Computed values

Q: What does r2SCAN give for a neutral Y-on-Te antisite (site 1 of 2) in Y8SiBi3Te4 [R-3m] (32-atom cell, from the pure elements)?
A: The defect formation energy is 5.6 eV.

Q: What does PBEsol give for the Ag$_{2}$AuSiSe$_{4}$ (100) surface [I$\bar{4}$2m, no. 121] (11.5 Å thick film) (remark: doubtful: the gap is so narrow that the bands may be crossed or inverted)?
A: The calculated smallest direct gap is 0.126 eV.

Q: What does r2SCAN give for Ca$_{10}$N$_{4}$SeS$_{3}$ [P1, no. 1]?
A: The mean electron mass is 0.37 electron masses.

Task: estimate the PBEsol result for Si substituting for P in BeGePAs [Cc, no. 9] (sublattice concentration 1/8).
Answer: calculated widest gap near the Fermi level 0.256 eV and calculated gap between filled and empty levels 0.000 eV

Task: estimate the r2SCAN result for a neutral Hf-site vacancy in hafnium zirconium titanium nitride (HfZrTi$_{3}$N$_{5}$) [R3m, no. 160] (simulation box of 40 atoms).
Answer: mean outward shift of the defect site's first shell of neighbours 0.084 Å and largest shift of a host atom 0.103 Å

Q: What does PET-OMat-S (machine-learned potential) give for a neutral Ni-site vacancy (next to 4 Fe, 6 Ni and 2 Pt) in Fe-Pt-Ni compound Fe$_{3}$Pt$_{2}$Ni$_{7}$ [P4/mmm, no. 123] (48-atom supercell, elemental reference states)?
A: The defect formation energy is 1.7 eV.

Q: What does r2SCAN give for the (110) surface plane of iridium nickel oxide (IrNiO$_{4}$) [I4$_{1}$md, no. 109] (6.6 Å thick film) (remark: doubtful)?
A: The work function is 6.7 eV.

Task: estimate the HSE06 result for calcium magnesium fluoride (Ca$_{3}$MgF$_{8}$) [Pm$\bar{3}$m, no. 221].
Answer: volume 13 Å³ per atom

Task: estimate the HSE12s result for the (110) surface of Cd3HgSe4 [Pmc21] (11.3 Å film).
Answer: electron affinity 4.3 eV

Task: estimate the MS-PBEl result for a neutral Si vacancy in Sr5Si2As [I4/mcm] (32-atom cell, from the pure elements) (remark: doubtful: it includes the strain energy of another functional's geometry).
Answer: defect formation energy 2.0 eV

Task: estimate the SevenNet-l3i5 (machine-learned potential) result for a neutral Al-on-Co antisite in RuCoNi2Al4 [P4/mmm] (32-atom cell, from the pure elements).
Answer: defect formation energy 1.8 eV

Task: estimate the r2SCAN+D4 result for an atomically thin sheet of LaH$_{2}$Cl [R$\bar{3}$m, no. 166] (2L).
Answer: mean electron mass 1.70 electron masses

Q: What does r2SCAN give for Cd substituting for Mg in BaCaMgAu2 [I-4m2] (1 in 5)?
A: The substitution energy is -0.2 eV.

Q: What does HSE12s give for a (111) thin film of La$_{6}$CSb$_{2}$ (ca. 12 Å thick, in the ordered crystal's own setting, outermost La sites occupied by Y)?
A: The density of states within about 0.2 eV of the Fermi level is 0.810 states/eV per atom.

Q: What does r2SCAN+rVV10 give for Cu substituting for Ge in chalcopyrite-type ZnGeP$_{2}$ (sublattice concentration 1/8) (remark: doubtful)?
A: The substitution energy is 1.9 eV.

Task: estimate the HSE12s result for a (10$\bar{1}$0) thin film of La-Rh-Ga compound LaRhGa (ca. 12 Å thick, in the ordered crystal's own setting, outermost La sites occupied by Y).
Answer: calculated band gap 0.0 eV